Within DFT (r2SCAN), NiLa$_6$Ge$_2$ [P-62m, #189] is found to have a shear modulus of 23.7 GPa, a Young's modulus of 61.7 GPa, a Poisson ratio of 0.30, a density of 6.78 g/cm³, a hydrostatic bulk modulus of 52.0 GPa and a universal anisotropy index of 0.16.